First-principles data

| Crystal | Space group | System | Theory | Remark | Ideal strength in uniaxial strain (first peak of the true stress) [GPa] | Engineering tensile strain at the peak stress [%] | Ratio of the ideal strength to the longitudinal modulus |
|---|---|---|---|---|---|---|---|
| titanium disilicide | No. 70 | C54 phase with b < a < c, strained uniaxially along the (010) normal, no lateral cell relaxation | r²SCAN | not checked against measurements; in r2SCAN an instability sets in before the peak | 29.6 | 19.4 | 0.088 |